Calculations on the reaction SiMe3(NMe2) → SiMe3* + NMe2* (opening one of the surface's Si-O bonds; SiMe3(NMe2) = (dimethylamino)trimethylsilane) on dried amorphous SiO2, with strained, exposed Si and 1.4 free OH per nm² (1.45 nm² cell) with HSE06-D3(BJ)//r²SCAN+rVV10 (remark: r2SCAN+rVV10 missed its lab check on barriers; a lower path may exist; an unconfirmed saddle; one patch of a glass that a learned potential made; the slab has a lower form) yield an energy barrier with respect to the adsorbed state of 0.88 eV and an E_TS − E(separated reactants) of -0.98 eV.
Calculations on the etch step I(g) → I (on the site's own Ge), with the surface's Ge-I parted (the first reaction of I• near the Ge-Si back bond of (*Si)GeI3) on Si(111) covered by 1 ML H (one per top Si atom) (A = 1.15 nm² per surface cell) with rev-vdW-DF2//r²SCAN+rVV10 (remark: r2SCAN+rVV10 missed its lab check on barriers; a barrierless path may exist; another bond may react more easily; semilocal DFT tends to lower or remove radicals' barriers) yield a reaction barrier with respect to the adsorbed reactant of 0.59 eV and a reverse reaction barrier of 0.61 eV.
With rev-vdW-DF2//r²SCAN+rVV10, we obtain for the reaction N-H* + Hf(NEtMe)4 → N-Hf(NEtMe)3* + HNEtMe (Hf(NEtMe)4 = tetrakis(ethylmethylamido)hafnium) on amorphous Si3N4 with 4.3 NH2 and 4.3 NH per nm² (2.33 nm² cell) (remark: r2SCAN+rVV10 missed its lab check on barriers; its edge-sharing tetrahedra may be unusually reactive; one patch of a glass that a learned potential made; the slab has a lower form) an energy barrier with respect to the adsorbed state of 0.40 eV and an E_TS − E(separated reactants) of -0.58 eV.
Calculations on the reaction O-[C5H13O2Si]* + Hf(OtBu)4 → O-Hf(OtBu)3* + [C5H13O2Si]OtBu* (Hf(OtBu)4 = tetrakis(tert-butoxo)hafnium) at a full inhibitor layer of trimethoxy(propyl)silane (bound by Si(nPr)(OMe)3 + H* → SiC5H13O2* + CH4O; 2.5 per nm²), less one molecule per cell, on amorphous HfO2 with 6.7 OH per nm² (1.19 nm² cell) with optB88-vdW//r²SCAN+rVV10 (remark: not checked against measurements; an unconfirmed saddle; crowded by its periodic images; one patch of a glass that a learned potential made) yield an energy barrier with respect to the adsorbed state of 2.04 eV.
With HSE06-D3(BJ)//r²SCAN+rVV10, we obtain for the reaction SiH4(g) → SiH3* + H* (dissociative adsorption) at the two atoms of one dimer (bare Ge and bare Ge) on clean (001) surface of germanium with 2×1 periodicity (lateral cell area of 2.56 nm²) (remark: r2SCAN+rVV10 missed its lab check on barriers) an activation energy with respect to the adsorbed reactant of 0.68 eV, a saddle-point energy relative to the separated reactants of 0.20 eV, an E_a,rev of 1.80 eV and an effective energy barrier (largest climb from any state to any later state on the path) of 0.68 eV.
Calculations on the etch step (*Ge)2(*GeH)Si(OH) + H2O(g) + H2O(g) → (*Ge)(*GeH)Si(OH)2 + *GeH + H2O(g) (H2O breaking the Si-Ge back bond, with a second H2O as the proton's relay) on (2×1)-reconstructed Si0.5Ge0.5(100) surface with each dimer atom terminated by one hydrogen atom (fourfold-coordinated Si, initially 1.66 Å from O and 2.39/2.39/2.46 Å from its Ge neighbors, 2.39 Å bond dissociates, 1.22 nm² simulation cell) with RPBE//r²SCAN+rVV10 (remark: r2SCAN+rVV10 missed its lab check on barriers; one random arrangement of the alloy) yield a reaction barrier measured from the adsorbed initial state of 1.69 eV, a relative TS energy (separated reactants = 0) of 1.39 eV and a reverse barrier from the adsorbed products of 1.19 eV.
Calculations on the reaction MoOCl4 → MoCl4* + O* on bare (0001) face of cobalt (slab cell with a surface area of 0.84 nm²) with r²SCAN+rVV10 (remark: this method missed its lab check on barriers; other bonds change too; the adsorbed molecule has a nearly broken bond; the path was followed in a higher electronic state) yield an energy barrier with respect to the adsorbed state of 0.86 eV.
With RPBE//r²SCAN+rVV10, we obtain for the reaction NMe2* + H* → HNMe2 (ligand's removal by adsorbed hydrogen; following HNMe2 → NMe2* + H*) on Ir(111) surface, no adsorbates or surface termination groups (lateral cell area of 1.02 nm²) (remark: not checked against measurements) a ΔE‡ of 0.46 eV, a reverse barrier from the adsorbed products of 1.21 eV and an overall barrier height, largest energy difference between any state and a later, higher one, counting desorption of 0.46 eV.